Simulation summary

[ωB97M-V//ωB97X-D3(BJ)] gaseous Fe(OH), name: hydroxoiron (remark: a ground state's spin is unsure): Fe(4s) character of the hole left by vertical ionisation = 76 %, O(2p) character of the hole left by vertical ionisation = 6 %, proportion of the orbital vacated on vertical ionisation lying outside the occupied shells of the free atoms = 13 %, r_rms of the orbital vacated on vertical ionisation = 1.7 Å